BaCu2HfSe4 (I222, #23) | r2SCAN+rVV10 | conduction-band effective mass 0.59 m₀
P2NHF4 (P21/c, #14) | r2SCAN+rVV10 | conduction-band effective mass 2.30 m₀